DFT results

Within r²SCAN, V4TaC5 in I4/m is found to have a ΔEf of -0.59 eV/atom.